Calculated properties

Ru(10-11) with subsurface interstitial O, the most weakly bound atom of an adsorbed layer of 15.1 O atoms/nm² (10 per cell), with the others left on the surface, most stable site 2.15 to 4.3 Å deep by r²SCAN+rVV10 on rescaled rev-vdW-DF2 geometries (remark: the same calculation in rev-vdW-DF2 missed its lab check on pure metals) → energy relative to O on the surface 2.23 eV
O in a subsurface interstitial site below the mixed Si–Ti terminated (131) face of C54-phase TiSi2, axes a < b < c, the most weakly bound atom of an adsorbed layer of 9.5 O atoms/nm² (7 per cell), with the others left on the surface, most stable site up to 2.15 Å deep by rev-vdW-DF2 (remark: this method missed its lab check on pure metals) → energy relative to O on the surface 0.26 eV
subsurface interstitial O under the Ir(111) surface, the most weakly bound atom of an adsorbed layer of 15.5 O atoms/nm² (9 per cell), with the others left on the surface, most stable site 2.15 to 4.3 Å deep by RPBE on rescaled rev-vdW-DF2 geometries (remark: the same calculation in rev-vdW-DF2 missed its lab check on pure metals; reference state: metastable, as a structure with a displaced host atom lies lower) → energy relative to O on the surface 1.99 eV
O at a subsurface interstitial site of the Si/Ti-terminated TiSi(210) surface, axes b < c < a, the most weakly bound atom of an adsorbed layer of 5.1 O atoms/nm² (5 per cell), with the others left on the surface, most stable site 2.15 to 4.3 Å deep by BEEF-vdW on rescaled rev-vdW-DF2 geometries (remark: the same calculation in rev-vdW-DF2 missed its lab check on pure metals) → energy relative to O on the surface 2.09 eV
interstitial O in the subsurface of Si-terminated IrSi(011), axes b < a < c, the most weakly bound atom of an adsorbed layer of 10.2 O atoms/nm² (8 per cell), with the others left on the surface, most stable site 2.15 to 4.3 Å deep by rev-vdW-DF2 (remark: this method missed its lab check on pure metals; the layer reconstructs the surface, and other reconstructions may be lower) → energy relative to O on the surface 3.02 eV
W(110) with subsurface interstitial O, the most weakly bound atom of an adsorbed layer of 5.3 O atoms/nm² (3 per cell), with the others left on the surface, most stable site up to 2.15 Å deep by r²SCAN+rVV10 on rescaled rev-vdW-DF2 geometries (remark: the same calculation in rev-vdW-DF2 missed its lab check on pure metals; metastable, as a structure with another adatom moved lies lower) → energy relative to O on the surface 4.37 eV